formula  space group  system  method  energy of the lowest unoccupied d state relative to the CBM (G0W0 on HSE06) [eV]
V₃MoO₆  R3  start: HSE06  spin-polarised G0W0 from HSE06  0.00
Ag₂MnSiS₄  I4̄  start: HSE06  spin-polarised G0W0 from HSE06  1.11